Formula & Case & Theory & Remark & Maximum lattice angle deviation from 90° [deg] \\
\hline
rock-salt MgO with 4 Be for Mg in 16 formula units & one quasi-random cell, (001) film clamped to the lattice of NbN, space group P1, pseudocubic axes a ≤ b & LDA & not checked against measurements; the rock-salt cell is far from its ideal form & 1.5 \\